Q: What does scalar-relativistic ωB97M-V give for an isolated pair of neutral Mn and Bi atoms (lowest electronic state found, head-on collision, by centre-of-mass energy) (remark: not checked against measurements)?
A: The turning-point distance for a collision energy of 1000 eV is 0.662 Å and the turning-point distance for a collision energy of 3000 eV is 0.480 Å.

Task: estimate the scalar-relativistic LDA result for a pair of neutral Ba and Tl atoms in vacuum (lowest electronic state found, head-on collision, vs. center-of-mass energy) (remark: not checked against measurements).
Answer: turning-point distance for a collision energy of 300 eV 1.049 Å, turning-point distance for a collision energy of 1000 eV 0.788 Å and turning-point distance for a collision energy of 3000 eV 0.579 Å

Q: What does scalar-relativistic LDA give for a pair of neutral H and La atoms in vacuum (lowest electronic state found, head-on collision, vs. center-of-mass energy) (remark: not checked against measurements)?
A: The turning-point distance for a collision energy of 1 eV is 1.307 Å, the turning-point distance for a collision energy of 3 eV is 1.215 Å, the turning-point distance for a collision energy of 10 eV is 1.033 Å, the turning-point distance for a collision energy of 30 eV is 0.817 Å, the turning-point distance for a collision energy of 100 eV is 0.571 Å and the turning-point distance for a collision energy of 300 eV is 0.372 Å.

Q: What does scalar-relativistic Hartree-Fock give for a pair of neutral Co and Tl atoms in vacuum (lowest electronic state found, head-on collision, vs. center-of-mass energy) (remark: not checked against measurements)?
A: The turning-point distance for a collision energy of 300 eV is 0.896 Å, the turning-point distance for a collision energy of 1000 eV is 0.661 Å and the turning-point distance for a collision energy of 3000 eV is 0.484 Å.

Q: What does scalar-relativistic r2SCAN give for an isolated pair of neutral Cu and Sb atoms (lowest electronic state found, head-on collision, by centre-of-mass energy) (remark: not checked against measurements)?
A: The turning-point distance for a collision energy of 1 eV is 1.834 Å, the turning-point distance for a collision energy of 3 eV is 1.741 Å, the turning-point distance for a collision energy of 10 eV is 1.567 Å, the turning-point distance for a collision energy of 30 eV is 1.354 Å, the turning-point distance for a collision energy of 100 eV is 1.099 Å and the turning-point distance for a collision energy of 300 eV is 0.871 Å.

Q: What does scalar-relativistic r2SCAN give for a pair of neutral Cl and I atoms in vacuum (lowest electronic state found, head-on collision, vs. center-of-mass energy) (remark: not checked against measurements)?
A: The turning-point distance for a collision energy of 1 eV is 1.863 Å, the turning-point distance for a collision energy of 3 eV is 1.784 Å, the turning-point distance for a collision energy of 10 eV is 1.623 Å, the turning-point distance for a collision energy of 30 eV is 1.413 Å, the turning-point distance for a collision energy of 100 eV is 1.129 Å and the turning-point distance for a collision energy of 300 eV is 0.846 Å.

Q: What does scalar-relativistic CCSD(T) give for a pair of neutral Ag and Pt atoms in vacuum (lowest electronic state found, head-on collision, vs. center-of-mass energy) (remark: not checked against measurements)?
A: The turning-point distance for a collision energy of 300 eV is 0.985 Å.

Q: What does scalar-relativistic MP2 give for a pair of neutral Sr and Sn atoms in vacuum (lowest electronic state found, head-on collision, vs. center-of-mass energy) (remark: not checked against measurements)?
A: The turning-point distance for a collision energy of 1000 eV is 0.693 Å and the turning-point distance for a collision energy of 3000 eV is 0.4865 Å.